crystal & symmetry & system & method & remark & result \\
\hline
free-standing Hf$_{0.5}$Zr$_{0.5}$O$_{2}$ slab (parent phase: monoclinic P21/c, orientation: (100), cation layers: 6) & - & cations ordered in alternating Hf and Zr planes, 1 H$_{2}$O per surface, in-plane cell area 27 Å² & PBEsol on r2SCAN+rVV10 geometries & the same calculation in r2SCAN+rVV10 missed its lab check & surface energy σ (mean of both faces, relative to the crystal and free H2O at 0 K) 0.67 J m⁻²; [E(slab + n H$_{2}$O) − E(bare slab) − n E(H$_{2}$O)]/n -1.760 eV \\
a free-standing (110) film of 8 cation layers cut from polar orthorhombic (Pca21) HfO2 & - & polar axis c, with 1 × (O replaced by 2 Cl) on each face per 36 Å² cell & r2SCAN on r2SCAN+rVV10 geometries & not checked against measurements & surface energy σ (mean of both faces, relative to the crystal and free HCl and H2O at 0 K) 0.66 J m⁻²; energy above the monoclinic bulk (space group P21/c), with HCl and H$_{2}$O referenced to the free molecules at 0 K 250.5 meV per cation; E$_{rel}$ of the parent crystal (reference: bulk monoclinic P21/c) 61.7 meV per cation; surface reaction energy for HCl on the bare film, per O swapped for 2 Cl with H$_{2}$O eliminated (negative if downhill) -2.640 eV; absolute vacuum-level difference between the two surfaces 0.00 eV \\
5-cation-layer free-standing (111) slab of cubic P$\bar{4}$3m ZrO$_{2}$ & - & bare slab, symmetry preserved & PBEsol on r2SCAN+rVV10 geometries & not checked against measurements; keeps its phase only while its symmetry is held & surface energy σ (mean of both faces) 1.13 J m⁻²; total energy relative to the bulk m-phase (P21/c) 419.3 meV per cation; absolute vacuum-level difference between the two surfaces 0.07 eV \\
intermetallic Al$_{3}$Ta & I4/mmm, no. 139 & (103)-oriented surface, outer planes as cut: Al/Al/Al/Ta at depths of 0.0/0.6/1.1/1.7 Å, axes: 3.8 × 3.8 × 8.6 Å & RPBE//rev-vdW-DF2 & not checked against measurements & surface energy σ (at mid-range chemical potentials) 1.53 J m⁻² \\